Calculations on a surface Co atom (bonded to H and 9 Co; level with the adsorbate-free surface's top heavy atom; one of 4 alike) beside reacted SiH3(NiPr2) (split into C6H15NSi (on Co) and 2 × H (on Co)) on bare Co(0001) (coverage 1.19 per nm²) with RPBE ΔSCF on r2SCAN+rVV10 geometries (remark: its lab check passed, but had no case like this; its calibration, in a metal, may not carry over; other products may be lower; about the mean of a spin-split line) yield a core-level Co 2p3/2 binding energy (from the Fermi level, calibrated to one measured line) of 778.19 eV.
Calculations on a surface Co atom (bonded to 7 Si, and to Cl of the adsorbate; 0.5 Å below the adsorbate-free surface's top heavy atom) beside reacted BCl3 (split into BCl2 (on Co and Si) and Cl (on Co and Si)) on clean Si-Co-Si trilayer-terminated CoSi2(111) (surface coverage 0.91 nm⁻²) with PBEsol ΔSCF on r2SCAN+rVV10 geometries (remark: its lab check passed, but had no case like this; its calibration, in a metal, may not carry over; other products may be lower) yield a core-level Co 2p3/2 binding energy (from the Fermi level, calibrated to one measured line) of 778.30 eV.